Computed values

Ca6CoN5 [P63/mcm] | r²SCAN | electron density of states mass: 17 m_e | effective density of conduction states at 300 K: 1.7e+21 per cm³ | distance to the next conduction band of its spin: 0.00 eV | hole mass: 3.8 m_e | hole density of states mass: 5.5 m_e | effective density of valence states at 300 K: 3.2e+20 per cm³